Calculated properties

LaOH (space group R-3m), (11-20) slab, 4.0 Å slab
functional: r2SCAN meta-GGA
IP: 4.7 eV

triclinic cupric tungstate, $\mathrm{Mn_{Cu}}$, 1/4 substitution
functional: HSE06 hybrid DFT
remark: not the ground state; doubtful
theoretical width of the largest electronic gap close to E$_{F}$: 0.861 eV
observed: undoped CuWO4 (P-1): band gap 2.25 eV

intermetallic MnAl$_{3}$ (space group P4$_{2}$/mnm)
functional: DFT-LDA
remark: doubtful: it includes the strain energy of another functional's geometry
E$_{form}$: -0.2 eV atom⁻¹
observed: MnAl3 (phase not stated): formation enthalpy -15.3 kcal/mol (298 K)

Sc5Ga3N8 (space group P2/m), Sn substituting for Ga (site 2 of 2), 1 in 6
functional: r2SCAN meta-GGA
unit-cell edge length a: 5.403 Å
b lattice parameter: 6.267 Å
length of lattice vector c: 5.440 Å
average of the 6 shortest interatomic distances from the doping site: 2.200 Å
volumetric strain based on volume per atom: 1.520 %

molybdenum diarsenide (space group Cmc2$_{1}$), (010) slab, 11.7 Å slab
functional: DFT (PBEsol)
density of states within about 0.2 eV of the Fermi energy: 0.342 states/eV per atom

Bi4Sb2Se9 (space group P-1)
functional: HSE06+D3
theoretical electronic band gap: 0.7 eV

Ni$_{4}$AuS$_{8}$ (nickel gold sulfide) (space group F-43m), $\mathrm{Fe_{Au}}$, 1/4 substitution
functional: r2SCAN meta-GGA
unit-cell edge length a: 9.569 Å
average of the 4 shortest interatomic distances from the doping site: 2.083 Å
volumetric strain based on volume per atom: -2.102 %

ordered Sb$_{2}$Se$_{1.5}$Te$_{1.5}$ (space group Immm), (100) slab, 8.5 Å slab
functional: r2SCAN meta-GGA
remark: doubtful
WF: 4.7 eV

β-LiSn (space group I41/amd), (001) surface, 17.1 Å film
functional: HSE06 hybrid DFT
remark: doubtful: it includes the strain energy of another functional's geometry
specific surface energy: 0.7 J/m^2

Cu$_{3}$AsSe$_{4}$ (space group P-43m), $\mathrm{P_{Se}}$, 12.5% P substitution
functional: r2SCAN+D4
density of states within about 0.4 eV of the Fermi energy: 0.436 states/eV per atom

GaIn$_{5}$TeSe$_{5}$, neutral $\mathrm{V_{In}}$ (site 3 of 5) in a sheet, 36-atom simulation cell
functional: BEEF-vdW
theoretical width of the largest electronic gap close to E$_{F}$: 0.946 eV
theoretical gap between the highest occupied and lowest unoccupied levels: 0.000 eV

PtNi$_{2}$Ag$_{3}$O$_{6}$ (platinum nickel silver oxide) (space group C2/m), (010) slab, 9.0 Å slab
functional: r2SCAN meta-GGA
net magnetic moment μ: 0.3 μB per atom